1. Cu6GeWSe8 (space group P63mc): r²SCAN shifted to the HSE06 gap refractive index at 589 nm (across c) 3.36, refractive index at 589 nm (along c) 3.38
2. WRb2Br4F2 (space group C2/m, #12): r²SCAN+U+rVV10 shifted to the HSE06 gap refractive index at 589 nm (at 50° from a) 1.78, refractive index at 589 nm (at 37° from c) 2.00, refractive index at 589 nm (at 8° from b) 2.06
3. GaCo2V2Sb (space group I-42d, #122): r²SCAN shifted to the HSE06 gap refractive index at 589 nm (across c) 8.78, refractive index at 589 nm (along c) 8.32
4. MoTi2Ba3O9 (space group C2/m, #12): r²SCAN+U shifted to the HSE06 gap refractive index at 589 nm (at 36° from a) 3.12, refractive index at 589 nm (along b) 3.15, refractive index at 589 nm (at 36° from c) 3.39
5. In3PdNa3O8 (space group R-3m, #166): r²SCAN shifted to the HSE06 gap refractive index at 589 nm (across c) 2.13, refractive index at 589 nm (along c) 1.94
6. Ta2FeS6 (space group Cm, #8): r²SCAN+rVV10 shifted to the HSE06 gap refractive index at 589 nm (perpendicular to the ab plane) 3.30, refractive index at 589 nm (along b) 4.61, refractive index at 589 nm (along a) 4.67
7. HfSc3Na3O8 (space group R-3m, #166): r²SCAN shifted to the HSE06 gap refractive index at 589 nm (across c) 1.91, refractive index at 589 nm (along c) 1.77
8. RbPbCrF6 (space group P3): r²SCAN+U shifted to the HSE06 gap refractive index at 589 nm (across c) 1.65, refractive index at 589 nm (along c) 1.61